1. AgLu2Ge2 (P4/mbm), on the lattice of AgY2Ge2: r2SCAN density of states within about 0.2 eV of the Fermi level 0.415 states/eV per atom
2. ZrZn2Al (P4/mmm): rSCAN density of states within about 0.2 eV of the Fermi level 0.302 states/eV per atom, mean Fermi velocity 6.582 10⁵ m/s
3. NbP (P-6m2): PBEsol density of states within about 0.2 eV of the Fermi level 0.248 states/eV per atom, mean Fermi velocity 3.235 10⁵ m/s
4. Ni2AlAs (Pmn2_1), +1.6% biaxial strain in the (001) plane: RPBE density of states within about 0.2 eV of the Fermi level 0.319 states/eV per atom
5. NbWS4 (Cm): GFN1-xTB (tight binding) density of states within about 0.2 eV of the Fermi level 0.711 states/eV per atom, shear modulus (Hill average) 23.43 GPa, Young's modulus (Hill average) 61.84 GPa
6. Nb3V3SnGe (Pmm2), -2.4% uniaxial strain along [010]: PBE density of states within about 0.2 eV of the Fermi level 1.315 states/eV per atom, energy relative to the unstrained cell 5.148 meV/atom, uniaxial stress, positive in tension -4.538 GPa
7. Zr2Ti2NbN5 (Immm): r2SCAN density of states within about 0.2 eV of the Fermi level 0.404 states/eV per atom
8. Fe2CoAl (P4/mmm), +4.5% shear strain between [110] and [001]: LDA density of states within about 0.2 eV of the Fermi level 0.972 states/eV per atom, mean Fermi velocity 2.322 10⁵ m/s, spin polarisation near the Fermi level -55.98 %, largest spin moment on one atom 1.875 μB
9. HFeSe2 (Pnnm): WC density of states within about 0.2 eV of the Fermi level 0.567 states/eV per atom, spin polarisation near the Fermi level -29.60 %, largest spin moment on one atom 1.102 μB
10. Ga2NP (P-6m2): optB88-vdW (remark: doubtful) density of states within about 0.2 eV of the Fermi level 0.093 states/eV per atom
11. CsInSn2O6 (P4/mmm): PBE (remark: doubtful) density of states within about 0.2 eV of the Fermi level 0.056 states/eV per atom
12. MgRuSb2 (R3m): PBE density of states within about 0.2 eV of the Fermi level 0.746 states/eV per atom, mean Fermi velocity 4.031 10⁵ m/s
13. CsCl-type TiRu: LDA density of states within about 0.2 eV of the Fermi level 0.275 states/eV per atom
14. RuCoSnAl (P4mm): PBE density of states within about 0.2 eV of the Fermi level 0.353 states/eV per atom, mean Fermi velocity 4.396 10⁵ m/s, spin polarisation near the Fermi level 8.83 %, largest spin moment on one atom 0.514 μB
15. SnGe7 (Cm), +2% biaxial strain in the (001) plane, other dimensions held: PBEsol density of states within about 0.2 eV of the Fermi level 0.049 states/eV per atom, energy relative to the unstrained cell 8.106 meV/atom, mean in-plane stress, positive in tension 2.736 GPa
16. CuAl (P3m1): LDA density of states within about 0.2 eV of the Fermi level 0.294 states/eV per atom